Computed values

- cubic PdV$_6$Ge (space group #200): DFT (r2SCAN) formation enthalpy -0.25 eV per atom
- orthorhombic ordered Sn$_{0.25}$Ge$_{0.75}$O$_2$ (space group #71): r²SCANh (remark: without LO-TO splitting) maximum zone-center phonon frequency (no LO-TO splitting) 875 cm-1